{"compound": "monoclinic Y₂C₃N₆", "space_group": "C2/m, #12", "system": "-3% (001) biaxial strain", "method": "HISS", "calculated lowest direct band-gap energy E_dir [eV]": 4.254, "ΔE vs. the undeformed cell [meV/atom]": 13.50, "average in-plane stress (tensile positive) [GPa]": -6.004}
{"compound": "tetragonal intermetallic TaIn₂", "space_group": "P4/mmm, #123", "method": "HSE03", "near-Fermi-level density of states (DOS, window half-width ≈ 0.4 eV) [states/eV per atom]": 0.354}
{"compound": "monoclinic ZrSSe", "space_group": "P2₁/m, #11", "method": "r²SCAN+D3(BJ)", "mean atomic volume [Å³/atom]": 24.3}
{"compound": "tetragonal In₂AlAs₂Sb", "space_group": "I4̄m2, #119", "system": "external pressure of 4.5 GPa", "method": "r²SCAN", "volumetric strain [%]": -6.552}